DFT results

* hydroxylated wurtzite ZnO(0001) surface with 5.6 OH per nm² in bridge sites, surface Zn atom (bonded to 3 O, and to O of the adsorbate; 1.2 Å below the adsorbate-free surface's top heavy atom) beside the adsorbed product of the step O-H* + AlMe2(OiPr) → O-AlMe(OiPr)* + CH4, surface coverage 0.92 nm⁻²: r2SCAN ΔSCF on r2SCAN+rVV10 geometries (remark: its lab check passed, but had no case like this; the slab has an unscreened polarization field; the slab's own field lowers the top's lines by roughly 0.2 eV against the substrate's; the product may have lower forms) core-level Zn 2p3/2 binding-energy shift (relative to the substrate's own line) 0.45 eV, initial-state part of the Zn 2p3/2 shift (relative to the substrate's own line) 0.27 eV